Nb2Se3 (niobium selenide) [P3m1, trigonal], atomically thin sheet, 1L / DFT (LDA) (remark: doubtful) / electron work function 5.40 eV
intermetallic UPtIn [P-62m, hexagonal], (10-10) face, 6.3 Å thin film / DFT (LDA) / electron work function 3.39 eV
intermetallic AgCu [P4/nmm, tetragonal], (100) face, 7.1 Å thin film / r2SCAN+SOC / electron work function 4.13 eV
intermetallic Au2Ag7Ga2 [C2/m, monoclinic], (010) face, 8.0 Å thin film / HSEsol / electron work function 4.37 eV
intermetallic TaPt2 [I4/mmm, tetragonal], (110) face, 9.5 Å thin film / DFT-HSE06 / electron work function 5.01 eV
L10 VIr, (101) face, 4.4 Å thin film / r2SCAN+D3(BJ)-ATM / electron work function 4.66 eV
intermetallic LaPdHg [P-62m, hexagonal], (10-10) face, 20.0 Å thin film / SCAN+rVV10 / electron work function 3.23 eV
PdAgZn2 [P4/mmm], (110) surface, 8.0 Å film / DFT-HSE06 / electron work function 4.36 eV